Within r2SCAN+rVV10, one CO molecule in glassy As2Se3 (at the bottleneck of one simulation cell, centered 2.27 Å from the nearest atom of the unperturbed glass, shortest guest–host contact C···As 2.84 Å) (remark: not checked against measurements; a learned potential made the glass; one of the path's saddles is unconfirmed, so the barrier may be too low; a lower path may be missing) is found to have a barrier to permeation (highest point of the easiest path through the glass, relative to the free gas) of 0.67 eV, a barrier to diffusion (highest point of the easiest path through the glass, relative to the lowest site) of 0.93 eV and a zero-point correction to the barrier to permeation of 0.04 eV.